Calculated properties

## α-cristobalite SiO2(101) with 4.9 single silanols per nm², band of the O-H stretch of OH bonded to Zr (the 3rd highest in wavenumber of 3 such; one mode per cell) at the reacting site before the step Zr-O-H* + Hf(NMe2)4 → Zr-O-Hf(NMe2)3* + HNMe2 (earlier: ZrCl4 binds at O-H and loses Cl as HCl, then H2O replaces the grafted group's Cl with OH, releasing HCl (three times)), 1.6 nm² cell
PBEsol results
bond length averaged over the stretching bonds: 0.973 angstrom